Calculations on cyclo-CH(CH2CH3)CH2CH2CH2CH2_ads at the Rh(100) surface with rev-vdW-DF2 yield a longest C-C bond length within the adsorbate of 1.55 Å.